Simulation summary

| Formula | Space group | Case | Theory | Remark | Result |
|---|---|---|---|---|---|
| N atom adsorbed on Ru(0001) at a PF3 precoverage of 2.9 nm⁻² | - | slab cell with a surface area of 1.02 nm² | rev-vdW-DF2 | - | shortest adsorbate-to-substrate N–Ru bond distance 1.91 Å |
| initially bare Si(111), with adatoms and rest atoms (2×2), after adsorbing 2.6 Cl per nm² | - | reaction HCl(g) → Cl(surface) + 1/2 H2(g), 1.53 nm² cell | HSE06//r2SCAN+rVV10 | r2SCAN+rVV10 missed its lab check on metals; a rebuilt layer, which a real surface needn't reach | mean reaction energy between zero coverage and this coverage -1.80 eV |
| amorphous 3:2:1 indium-gallium-zinc oxide | - | O atom (bonded to 2 In and 2 Ga; 2.57 Å from the defect) at an O vacancy holding one H (charge +1; as H on metal; the missing O was bonded to 2 In and 1 Ga; nearest metals Ga at 1.8 Å, In at 2.2 Å, In at 2.3 Å, In at 3.6 Å and Ga at 3.7 Å) | r2SCAN | not checked against measurements; a learned potential made the glass; without the cell's charged background, about 0.2 eV higher per unit of positive charge; with the core hole its sign may differ | initial-state O 1s core-level shift (CLS) from the mean O binding energy in the defect-free film 0.19 eV; defect-induced initial-state shift in the O 1s binding energy of the same atom 0.37 eV |
| a single Zn adatom on monolayer 1T-HfS2 | - | unreacted with the surface | rev-vdW-DF2 | the same calculation in r2SCAN+rVV10 missed its lab check | Eb = E_slab + E_atom − E_slab+atom 0.16 eV |
| amorphous 1:4:1 indium-gallium-zinc oxide | - | H atom (of a hydroxyl; nearest O at 0.995 and 1.69 Å; its O has Ga at 1.87 Å (which has 4 O), Ga at 2.15 Å (5 O), In at 2.34 Å (6 O)) at interstitial H (charge +1; as a hydroxyl; nearest metals Ga at 2.2 Å, Zn at 2.4 Å, Ga at 2.7 Å, In at 2.8 Å and In at 2.9 Å) | LAK on r2SCAN geometries | such values missed their lab check, which had only other elements; a learned potential made the glass | nuclear quadrupole coupling constant C_Q of ²H 0.204 MHz; asymmetry parameter η of the electric field gradient tensor 0.06 |
| Cl_O in amorphous In-Ga-Zn-O (In:Ga:Zn = 2:1:1) | - | on a threefold-coordinated O site with Ga (1.83, 1.84 Å) and Zn (2.03 Å) neighbors in the pristine host | r2SCAN | a learned potential made the glass; not checked against measurements; one site in one model | Fermi level, counted upwards from the conduction band minimum, at which the ion takes two electrons and parts into a neutral O vacancy and a distant ion (charge +1) 0.20 eV |
| a-HfO2/a-Al2O3 stack | - | O atom (bonded to 4 Hf at 2.11 to 2.59 Å; 4.5 Å from the defect's centre; 3.4 Å into the amorphous HfO2 from the other interface) at an O vacancy (charge +1; spin moment 1 μB; 4.1 Å into the amorphous HfO2 from the interface) in a stack | HSE06 | one small model of the interface; includes a wider rearrangement of the stack | ground-state intrinsic atomic orbital (IAO) charge on the oxygen atom -0.80 e |
| 4H-SiC | P63mc | Cl on C's site next to Sc on Si's site, 4H polytype, charge -2, C1 symmetry, atom: the defect's Cl, with 3 Si and 1 Sc as neighbours | r2SCAN | - | largest wavenumber from the one-atom partial Hessian (rest of the lattice frozen) 367 cm-1; single-atom vibrational frequency along the axis of intermediate stiffness with all other atoms frozen 307 cm-1; lowest principal Einstein frequency of the atom with the rest of the lattice held fixed 235 cm-1 |
| reaction Al(CH3)2Cl* → Al(CH3)Cl* + CH3* on Al-terminated γ-TiAl(110) precovered with 8.8 Cl per nm² | - | slab cell with a surface area of 1.37 nm² | r2SCAN+rVV10//rev-vdW-DF2 | the same calculation in rev-vdW-DF2 missed its lab check on clean surfaces' barriers; the layer has a lower arrangement that the search missed; the barrier may be far too high, as the path may not begin at the reactant's lowest pose; the saddle has no imaginary mode on a rigid slab; the surface itself rearranges; counts from the reactant's rearranged layer; the top may be too high, as its layer is in a higher form than the reactant's; the search may have missed a lower arrangement of the layer; may include a further rebuilding of the surface; the layer is metastable; the saddle is mainly another motion than the bond's breaking; the slab's lower magnetic state isn't used | transition-state level on the energy profile, with the gas-phase reactant as zero 1.16 eV |
| dissociation of adsorbed cyclo[C(CH2CH2)CHCHCHCH] into cyclo[C(CH2CH)CHCHCHCH]* and H* on Ir(100) | - | - | RPBE//rev-vdW-DF2 | not checked against measurements | energy of reaction with all species adsorbed separately -0.41 eV |
| ordered Hf0.5Zr0.5O2 | #7 | substitutional Y on the Hf site paired with substitutional Ga on the Hf site, polar orthorhombic phase, Hf and Zr in alternate (001) planes, charge -1, spin 1/2, about C1 symmetry, nucleus: O with 1 Hf at 2.05 Å, 1 Ga at 2.10 Å, 1 Zr at 2.19 Å and 1 O at 2.33 Å, 2.33 Å from the atom with the most spin | HSE06 | a lower, rearranged state exists | isotropic hyperfine parameter a for ¹⁷O -52.6 MHz; ¹⁷O anisotropic hfi parameter (A∥ − a)/2 -46.0 MHz; nuclear quadrupole coupling constant of ¹⁷O -3.93 MHz; ηQ 0.22; local spin population from Voronoi analysis 0.279 electrons; atomic s spin population ρs (PAW sphere) 0.008 electrons |
| the gas-phase protolysis Ti(OH)Cl3 + H2O → Ti(OH)2Cl2 + HCl | - | - | transition-state theory with Eckart tunneling on CCSD(T)//ωB97X-D3(BJ) | the same calculation in ωB97M-V missed its lab check on rates; its basis overbinds saddles with such heavy atoms, so the barrier is probably too low | log10 of the high-pressure-limit rate constant (cm³ molecule⁻¹ s⁻¹) at 100 °C -20.0; log10 of the high-pressure-limit rate constant (cm³ molecule⁻¹ s⁻¹) at 200 °C -18.7; log10 of the high-pressure-limit rate constant (cm³ molecule⁻¹ s⁻¹) at 300 °C -17.9; log10 of the high-pressure-limit rate constant (cm³ molecule⁻¹ s⁻¹) at 400 °C -17.2 |
| bare monoclinic-phase ZrO2 (-111) substrate | - | surface O atom (bonded to 2 Zr, and to Si of the adsorbate; 0.2 Å above the adsorbate-free surface's top heavy atom) beside reacted SiH3Cl (split into SiH3 (on O) and Cl (on Zr)), adsorbate coverage of 0.75 per nm² | r2SCAN+rVV10 | other products may be lower | shortest O–Zr bond length 2.21 Å; longest O–Zr bond length 2.27 Å; O(surface)-Si(adsorbate) bond distance 1.65 Å |
| gas-phase silyl group transfer between Zn(CH3)2 and Si2H6 producing Zn(SiH3)(CH3) and SiH3CH3 | - | - | ωB97X-D3(BJ) | - | entropy of reaction at 298 K and 1 bar 5.6 J/(mol K) |
| Ta2C | #164 | dissolved K, Δμi ≤ 0 and vacancy E_f ≥ 0 as the only bounds on the rich limits, no limits from other compounds | optB86b-vdW on r2SCAN geometries | the same calculation in r2SCAN missed its lab check | Ta-rich equilibrium activation enthalpy of diffusion via V_Ta, with its most stable site as the zero of energy 7.44 eV; C-rich equilibrium activation enthalpy of diffusion via V_Ta, with its most stable site as the zero of energy 6.44 eV |
| reactant complex for gas-phase oxidative addition of CH3OH to Rh(CH2CHCH2)(CO) to give RhH(CH2CHCH2)(CH3O)(CO) | - | multiplicity = 1 | r2SCAN-D4//ωB97X-D3(BJ) | not checked against measurements | relative enthalpy at 298 K (vs. separated reactants) -83.4 kJ/mol |